Calculated properties

r²SCAN+rVV10 predicts that cinnabar-type mercury(II) selenide has a theoretical density of 8.89 g/cm³, a signed distance to the hull of all other phases (positive above) of -157 meV atom⁻¹ and a cohesion energy of 1.98 eV atom⁻¹. In experiments on HgSe (F-43m), the cohesive energy is 344 kJ/mol, or 1.78 eV per atom (heats of formation). In experiments on HgSe (zincblende, F-43m), the density is 8.27 g/cm³.
r2SCAN gives TiTa4As3P2 (P6_3/mmc) a bulk modulus B0 of 181 GPa.